First-principles data

At the DFT (r2SCAN) level, Ti substituting for Sb (6-fold site) in Sb4Te3 in R-3m (1 in 16) shows a ΔE_sub of -1.39 eV.

According to MACE-MPA-0 (machine-learned potential), a Se_P center (next to 3 Ti and 3 V) in V3TiC2P2 in No. 156 (1 out of 8) has a ΔE_sub of 0.16 eV.

According to DFT (r2SCAN), an O_S center (site 1 of 2) in Cu2MgSiS3Se in No. 8 (1 out of 15) has a ΔE_sub of -1.80 eV.

According to hybrid DFT (HSE06), a Nb_Hf center in CuHf4Si in No. 124 (1 out of 16) has a ΔE_sub of 0.07 eV.

According to DFT (PBEsol), a Sn_Bi center in BiIn4Te2 in No. 141 (1 out of 4) (remark: doubtful) has a ΔE_sub of 0.08 eV.

At the PET-OMAD-S (machine-learned potential) level, a Ga_Ge center in Pd3BaGe in No. 74 (1 out of 6) shows a ΔE_sub of 0.09 eV.

According to hybrid DFT (HSE06), an Au_Co center in Al3Pd2Co in No. 123 (1 out of 4) (remark: doubtful) has a ΔE_sub of 0.46 eV.

According to hybrid DFT (HSE06), a Cd_Zn center in ZnMo3 in No. 223 (1 out of 8) (remark: doubtful: the cell isn't fully relaxed) has a ΔE_sub of 1.34 eV.

At the DFT (PBEsol) level, Sc substituting for Y (next to 12 Ni and 4 Y) in Y3Ni8Ag in R3m (1 in 9) shows a ΔE_sub of -0.26 eV.

At the DFT-LDA level, Al substituting for Ga in La3Ni4Ga2 in C2/m (1 in 6) (remark: doubtful: it includes the strain energy of another functional's geometry) shows a ΔE_sub of 0.17 eV.

At the SevenNet-0 (machine-learned potential) level, Se substituting for Sc in wolframite-type ScTaO4 in P2/c (1 in 4) shows a ΔE_sub of 9.36 eV.

At the DFT (PBEsol) level, B substituting for N in Hf3AlN in Cmcm (1 in 6) shows a ΔE_sub of 2.92 eV.

At the PET-MAD-S 1.6 (machine-learned potential) level, Au substituting for In in Ti3In in Pm-3m (1 in 8) shows a ΔE_sub of -0.15 eV.

At the optPBE-vdW level, In substituting for Sn (next to 2 Ge and 2 Sn) in Sn2Ge3 in C2 (1 in 12) (remark: doubtful: it includes the strain energy of another functional's geometry) shows a ΔE_sub of 0.31 eV.

According to PET-OMAD-S+D3(BJ) (machine-learned potential), a Pb_In center in AlIn2Sc3N6 in No. 10 (1 out of 4) has a ΔE_sub of 2.19 eV.

According to AM05, a La_Ba center in AlPtCaBa in No. 160 (1 out of 7) (remark: doubtful: it includes the strain energy of another functional's geometry) has a ΔE_sub of -0.09 eV.

According to hybrid DFT (HSE06), a Ga_In center in InAu5 in No. 123 (1 out of 4) has a ΔE_sub of 0.16 eV.

According to r2SCAN+SOC, Zn substituting for Nb in NbS in P3m1 (1 in 18) (remark: doubtful: it includes the strain energy of another functional's geometry) has a ΔE_sub of 1.77 eV.

At the DFT (r2SCAN) level, an As_Sn center in SnAuNiSb in No. 156 (1 out of 9) shows a ΔE_sub of 0.37 eV.

At the DFT (r2SCAN) level, a Bi_Mg center in alpha-PbO2-type magnesium difluoride (1 out of 8) shows a ΔE_sub of 7.62 eV.

At the vdW-DF3-opt2 level, a Te_In center in zinc-blende indium monoarsenide in No. 216 (1 out of 16) (remark: doubtful) shows a ΔE_sub of 2.28 eV.

At the hybrid DFT (HSE06) level, I substituting for Te in W3MoSe6Te2 in Cm (1 in 4) (remark: doubtful: it includes the strain energy of another functional's geometry) shows a ΔE_sub of 1.49 eV.

At the vdW-DF3-opt1 level, a Ti_Ba center in NiAs-type baria in No. 194 (1 out of 18) (remark: doubtful: it includes the strain energy of another functional's geometry) shows a ΔE_sub of 2.03 eV.

According to PBEsol+D3, a Mg_In center (next to 3 P and 1 Sb) in GaIn2P2Sb in No. 8 (1 out of 12) (remark: doubtful: it includes the strain energy of another functional's geometry) has a ΔE_sub of -0.50 eV.